Computed values

[DFT (PBEsol)] monoclinic InAlPSb [Cm, monoclinic]: incompressibility = 60 GPa
[DFT (PBEsol)] tetragonal AgCuAl2Te4 [I-42m, tetragonal]: Debye temperature ΘD from the average sound velocity = 213.9 K
[DFT (PBEsol)] rhombohedral InGeTe2 [R-3m, rhombohedral], (0001) biaxial strain, ε = +1.5%: out-of-plane strain ε⊥ for the (0001) orientation = -1.932 %
[PET-OMat-S (machine-learned potential)] orthorhombic Pb2IrRhN2 [Pmmm, orthorhombic] (remark: without LO-TO splitting): top zone-centre optical mode = 837 cm-1
[r2SCAN meta-GGA] orthorhombic ordered GaAs0.8P0.2 [Imm2, orthorhombic]: lattice parameter along the a axis = 3.977 Å, unit-cell parameter b = 19.88 Å, c-axis lattice parameter = 5.620 Å, theoretical density = 5.077 g cm⁻³, average nearest-neighbor distance = 2.417 Å, average bond length from Ga to its 4 closest atoms = 2.435 Å
[PET-MAD-S 1.6 (machine-learned potential)] orthorhombic Ga3AlNAs3 [Amm2, orthorhombic] (remark: without LO-TO splitting): top zone-centre optical mode = 483 cm-1
[DFT-LDA] rhombohedral CaZrBi2 [R-3m, rhombohedral]: density of states within about 0.2 eV of the Fermi energy = 0.285 states/eV per atom, ⟨vF⟩ = 5.322 10⁵ m/s
[HSEsol] cubic perovskite BaNbO3, 10 GPa: calculated band-gap energy = 0.0 eV
[GFN1-xTB (tight binding)] 3R-MoSe2, +0.75% [11-20] uniaxial strain: cell volume per atom = 20 A^3/atom
[MACE-MPA-0 (machine-learned potential)] hexagonal Zr4SiC2Sb [P-6m2, hexagonal]: cell volume per atom = 17 A^3/atom
[r2SCAN meta-GGA] TlLiCu2Br4 [I222] (remark: without LO-TO splitting): top zone-centre optical mode = 302 cm-1
[DFT (PBEsol)] orthorhombic CaLaIn4 [Imm2, orthorhombic], -3% [100] uniaxial strain (remark: without LO-TO splitting): top zone-centre optical mode = 164 cm-1